Calculated properties

bond scission HCOOH(a) → COOH(a) + H(a) on Ru(0001) with an ethylbenzene adlayer of 1.3 molecules/nm², 1.59 nm² cell, PhEt: ethylbenzene; r2SCAN+rVV10//rev-vdW-DF2 (remark: the same calculation in rev-vdW-DF2 missed its lab check on clean surfaces' barriers); activation barrier from the adsorbed reactant: 0.02 eV; reverse activation barrier from the separately adsorbed products: 1.27 eV
CH3CH(C)NC(CH3)NCH(CH)CH3* → CH3CH(C)NC(CH3)N* + CH3CHCH* on Co(0001); rev-vdW-DF2; N-C distance in the transition state (breaking bond): 2.08 Å; magnitude of the transition state's imaginary frequency (rigid slab): 334 cm-1; net Bader charge on the adsorbate in the transition state: -1.61 e; zero-point correction to the forward barrier: -0.13 eV
SiOₓ glass (x = 1.5, simulated as Si44O66), reaction Si-O + HF → Si-F + H-O of one molecule with one Si-O bond, one site chosen for a low TS energy: bond length 1.66 Å, Si under attack bound to 3 O and 1 Si, departing O bound to 2 Si, ∠Si–O–Si = 121°; r2SCAN+rVV10 (remark: this method missed its lab check on reaction energies; the glass is a bond-switching model); free energy of reaction (each gas at 1 bar, 25 °C): 0.08 eV; free energy of reaction (each gas at 1 bar, 400 °C): 0.63 eV; free energy of reaction (each gas at 1 bar, 900 °C): 1.32 eV
interstitial C at the IrAl(110)/Ta-terminated WC-type TaN(0001) interface, area per solute 1.14 nm², supercell with 9:16 surface cells, rotation angle 5.9°, in-plane strains in TaN of -0.4% and -4.2%; r²SCAN (remark: not checked against measurements; an idealized interface, with no sites tried inside the TaN); segregation energy from an interstitial site in bulk IrAl (negative if bound) (most stable site): -4.38 eV